Computed values

DFT (r2SCAN) predicts that a (0001) surface slab of ScZr3In3 (about 12 Å thick (on the ordered crystal's own axes), with Cd for the outermost In) has a near-Fermi-level density of states (DOS, window half-width ≈ 0.2 eV) of 0.946 states/eV per atom.
DFT (PBEsol) gives a neutral vacant Co site (VCo) in Rh9Co2Zn in P4/mmm (48-atom cell, from the pure elements) a formation energy E_f of 1.95 eV.
DFT (PBEsol) predicts that a (001)-oriented surface of Zr2Sn in Pnma (9.1 Å film) has a near-Fermi-level density of states (DOS, window half-width ≈ 0.2 eV) of 1.121 states/eV per atom.
HSE03 gives Sr6RhSb2 in P-62m a near-Fermi-level density of states (DOS, window half-width ≈ 0.2 eV) of 0.715 states/eV per atom.
HSE03 gives CoCu5Sn6 in R-3 a near-Fermi-level density of states (DOS, window half-width ≈ 0.4 eV) of 0.355 states/eV per atom.
mBEEF predicts that CsSbF4 in C2 (remark: doubtful: it includes the strain energy of another functional's geometry) has an enthalpy of formation of -2.74 eV atom⁻¹.
hybrid DFT (HSE06) predicts that Sc on the Ge site (ScGe) in Y5Ge3 in P63/mcm (16.7% Sc) has a near-Fermi-level density of states (DOS, window half-width ≈ 0.4 eV) of 0.609 states/eV per atom.
hybrid DFT (HSE06) gives Sn on the Ge site (Sn_Ge) (site 1 of 5) in VMo3Ge5Si3 in Pm (1 in 10) a substitution energy of 0.77 eV.
hybrid DFT (HSE06) predicts that the (010) surface of Li3SbNi2O6 in C2/m (8.9 Å film) has an electron affinity (EA) of 2.33 eV.
hybrid DFT (HSE06) predicts that a (110)-oriented surface of Co4PtAl5 in P4/mmm (4.0 Å film) (remark: doubtful: the run may have ended in a false, metastable or unconverged electronic or spin state) has a net magnetization of 0.65 μ_B/atom.
BEEF-vdW predicts that Ti2CN in P3m1 has a near-Fermi-level density of states (DOS, window half-width ≈ 0.4 eV) of 0.325 states/eV per atom.
r²SCAN+rVV10 gives a (10-10)-oriented surface of VFeSb in P63/mmc (11.3 Å film) a net magnetization of 0.99 μ_B/atom.
r²SCAN+SOC gives Ti6InGaSe in F-43m a calculated band gap of 0.20 eV.
PET-OMat-S (machine-learned potential) gives a neutral Na-on-Ba antisite defect (NaBa) (site 1 of 2) in NaBa3Ta2O9 in P-3m1 (30-atom cell, from the pure elements) a formation energy E_f of 4.76 eV.
GAM predicts that a neutral F vacancy in Li2RhO2F in P-3m1 (54-atom cell) has a total magnetization of the cell of 1 μ_B and a largest on-site spin moment of 0.093 μ_B.
DFT (PBEsol) gives Sc2Zr2Se3S3 in Pm a near-Fermi-level density of states (DOS, window half-width ≈ 0.4 eV) of 0.295 states/eV per atom, a G_VRH of 36.86 GPa, a VRH-averaged elastic modulus E of 87.42 GPa, a highest zone-center phonon frequency of the computed cell of 333.8 cm⁻¹, a mixing energy relative to ScZrSe3 and ScZrS3 in the P-6c2 structure of 2.951 meV atom⁻¹ and a Poisson's ratio (Voigt–Reuss–Hill average) of 0.186.
rVV10 gives Nb2Sn3S10 in C2/m a calculated band gap of 0.39 eV.
hybrid DFT (HSE06) gives a (100)-oriented surface of NaAlSe2 in I4/mcm (15.1 Å film) a calculated minimum vertical band gap of 3.284 eV.
TASK gives La4YGa5 in P4/mmm a near-Fermi-level density of states (DOS, window half-width ≈ 0.2 eV) of 0.453 states/eV per atom.
DFT (PBEsol) gives Zr6TiVN2 in Cm an enthalpy of formation of -0.74 eV atom⁻¹.
mBEEF gives a (100)-oriented surface of BaInSb in Pnma (8.2 Å film) a work function of 3.55 eV.
r²SCAN+D3(BJ) gives a two-dimensional crystal of Na2PtI6 in R-3 (2 layers) a calculated band gap of 1.54 eV.
PET-OMat-S (machine-learned potential) gives YScS3 in Cmcm an elastic Debye temperature θ_D of 380.6 K.
DFT (r2SCAN) gives SrIrGaO6 in P312 an enthalpy of formation of -1.58 eV atom⁻¹.